DFT results

1. Ta$_{2}$Pt$_{3}$S$_{2}$Se$_{8}$ in P$\bar{1}$, Bi at the Ta position, on 1 of 4 sublattice sites: r²SCAN+D3(BJ) density of states within about 0.4 eV of the Fermi level 0.186 states/eV per atom
2. ZrNbO4 in I41md, (110) surface, 9.6 Å film: r2SCAN ionization energy 4.1 eV
3. Cd6SnO8 in Fm-3m, neutral H interstitial, 30-atom cell, from the pure elements: HSE06 (remark: doubtful: it includes the strain energy of another functional's geometry) defect formation energy 0.3 eV
4. Mo$_{2}$S$_{2}$SeTe in R3m, neutral Mo-on-S antisite (site 2 of 2), cell size N$_{atoms}$ = 24: r²SCAN+rVV10 mean outward shift of the defect site's first shell of neighbours -0.108 Å, largest shift of a host atom 0.134 Å
5. TiMn$_{2}$Pt$_{3}$ (010) surface in Cmmm, thickness t = 11.8 Å: PBEsol (remark: not the ground state) surface energy 2.3 J/m2
6. Ga$_{8}$P$_{5}$Sb$_{3}$ in Pm, neutral P-on-Ga antisite (site 7 of 8), cell size N$_{atoms}$ = 32: PBEsol calculated gap between filled and empty levels 0.184 eV
7. BiSbTe3, sheet: r²SCAN+D3(BJ) (remark: doubtful) electron affinity 4.3 eV
8. SrAuSbSe$_{3}$ in P2$_{1}$/m: r2SCAN density of states within about 0.4 eV of the Fermi level 0.083 states/eV per atom